Cu8Au3 [C2/m]
functional: r2SCAN
optical absorption per unit volume of a small spherical particle in water between 400 and 700 nm: 28 μm²/μm³
optical absorption per unit volume of a small spherical particle in water between 700 and 1350 nm: 1.8 μm²/μm³

Al4CdPd5 [P4/mmm]
functional: r2SCAN
optical absorption per unit volume of a small spherical particle in water between 400 and 700 nm: 35 μm²/μm³
optical absorption per unit volume of a small spherical particle in water between 700 and 1350 nm: 1.7 μm²/μm³

Y3ScIn4 [P4/mmm]
functional: r2SCAN
optical absorption per unit volume of a small spherical particle in water between 400 and 700 nm: 15 μm²/μm³
optical absorption per unit volume of a small spherical particle in water between 700 and 1350 nm: 4.1 μm²/μm³

Rh2Mg2Ge [P4/mbm]
functional: r2SCAN
optical absorption per unit volume of a small spherical particle in water between 400 and 700 nm: 20 μm²/μm³
optical absorption per unit volume of a small spherical particle in water between 700 and 1350 nm: 6.1 μm²/μm³

Al2AuBa [R-3m]
functional: r2SCAN
optical absorption per unit volume of a small spherical particle in water between 400 and 700 nm: 18 μm²/μm³
optical absorption per unit volume of a small spherical particle in water between 700 and 1350 nm: 9.6 μm²/μm³

Zn2CuBa [R3m]
functional: r2SCAN
optical absorption per unit volume of a small spherical particle in water between 400 and 700 nm: 33 μm²/μm³
optical absorption per unit volume of a small spherical particle in water between 700 and 1350 nm: 5.7 μm²/μm³

CuCa2 [C2/m]
functional: r2SCAN
optical absorption per unit volume of a small spherical particle in water between 400 and 700 nm: 55 μm²/μm³
optical absorption per unit volume of a small spherical particle in water between 700 and 1350 nm: 4.7 μm²/μm³

AlPtHf4 [I422]
functional: r2SCAN
optical absorption per unit volume of a small spherical particle in water between 400 and 700 nm: 18 μm²/μm³
optical absorption per unit volume of a small spherical particle in water between 700 and 1350 nm: 4.2 μm²/μm³

Ta2Nb3In [P4/mmm]
functional: r2SCAN
optical absorption per unit volume of a small spherical particle in water between 400 and 700 nm: 14 μm²/μm³
optical absorption per unit volume of a small spherical particle in water between 700 and 1350 nm: 4.1 μm²/μm³

In6MgCa [P-6m2]
functional: r2SCAN
optical absorption per unit volume of a small spherical particle in water between 400 and 700 nm: 6.4 μm²/μm³
optical absorption per unit volume of a small spherical particle in water between 700 and 1350 nm: 1.3 μm²/μm³

CuIr3 [C2/m]
functional: r2SCAN
optical absorption per unit volume of a small spherical particle in water between 400 and 700 nm: 8.4 μm²/μm³
optical absorption per unit volume of a small spherical particle in water between 700 and 1350 nm: 1.9 μm²/μm³

Ti5Ge2As2 [Cmce]
functional: r2SCAN
optical absorption per unit volume of a small spherical particle in water between 400 and 700 nm: 14 μm²/μm³
optical absorption per unit volume of a small spherical particle in water between 700 and 1350 nm: 6.1 μm²/μm³

AgCu2SrSb2 [P-3m1]
functional: r2SCAN
optical absorption per unit volume of a small spherical particle in water between 400 and 700 nm: 11 μm²/μm³
optical absorption per unit volume of a small spherical particle in water between 700 and 1350 nm: 10 μm²/μm³

Ga2Li2KGe2 [R-3m]
functional: r2SCAN
optical absorption per unit volume of a small spherical particle in water between 400 and 700 nm: 9.9 μm²/μm³
optical absorption per unit volume of a small spherical particle in water between 700 and 1350 nm: 2.4 μm²/μm³

Sn4In4Ag [I-42m]
functional: r2SCAN
optical absorption per unit volume of a small spherical particle in water between 400 and 700 nm: 6.8 μm²/μm³
optical absorption per unit volume of a small spherical particle in water between 700 and 1350 nm: 2.0 μm²/μm³

GaZnPt2Sr [I-4m2]
functional: r2SCAN
optical absorption per unit volume of a small spherical particle in water between 400 and 700 nm: 21 μm²/μm³
optical absorption per unit volume of a small spherical particle in water between 700 and 1350 nm: 6.8 μm²/μm³